Computed values

hybrid DFT (HSE06) gives TaNi in Pnma a formation energy of -0.15 eV per atom.
DFT (r2SCAN) gives Ti₆Ga₂Se in Fm-3m a formation energy of -0.36 eV per atom.
SCAN+rVV10 predicts that BaCrF₆ in Fm-3m has a formation energy of -3.26 eV per atom.
LAK predicts that TaW₇ in Cmmm (remark: doubtful: it includes the strain energy of another functional's geometry) has a formation energy of -0.04 eV per atom.